| compound | space group | system | theory | remark | ²⁵Mg Fermi contact term a_iso [MHz] | anisotropic ²⁵Mg hyperfine coupling constant b (A∥ = a + 2b) [MHz] |
|---|---|---|---|---|---|---|
| 4H-SiC | P6₃mc | titanium–magnesium complex (Ti_Si–Mg_Si), 4H polytype, charge -1, spin 1/2, on the quasi-cubic site of Si and the quasi-cubic site of Si, about C1 symmetry, nucleus: Mg with 4 C at 2.07 to 2.18 Å, part of the defect, 2.18 Å from the atom with the most spin | DD-PBE0 on HSE06 geometries | the isotropic part lacks core polarization | 4.87 | -3.11 |
| baddeleyite-type HfO₂ | - | magnesium–carbon complex (Mg_Hf–C_O), charge -1, spin 1/2, on the O site with 3 Hf at a mean 2.08 Å, about C1 symmetry, nucleus: Mg with 6 O at 2.10 to 2.30 Å and 1 C at 2.34 Å, part of the defect, 2.34 Å from the atom with the most spin | PBEsol on HSE06 geometries | this charge is never the stable one; the isotropic part lacks core polarization | -1.22 | -0.34 |
| periclase (MgO) | - | hydrogen–scandium complex (Hᵢ–Sc_Mg), charge +1, spin 1/2, about C3v symmetry, nucleus: Mg with 1 H at 1.88 Å and 6 O at 2.04 to 2.24 Å, 1.88 Å from the atom with the most spin, mean of 3 alike | DFT-HSE06 | this charge is never the stable one; the isotropic part lacks core polarization | 2.51 | -0.51 |
| monoclinic ZrO₂ | P2₁/c | tantalum–magnesium complex (Ta_Zr–Mg_Zr), charge -2, spin 1/2, about C1 symmetry, nucleus: Mg with 6 O at 2.04 to 2.28 Å, part of the defect, 3.17 Å from the atom with the most spin | DD-PBE0 on HSE06 geometries | the isotropic part lacks core polarization | -1.13 | -0.13 |
| C | Fd3̄m | oxygen–magnesium complex (O_C–Mg_C), charge +2, spin 1, about C3v symmetry, nucleus: Mg with 1 O at 1.77 Å and 11 C at 1.87 to 2.57 Å, part of the defect, 1.87 Å from the atom with the most spin | DFT-HSE06 | the isotropic part lacks core polarization | 16.9 | 3.49 |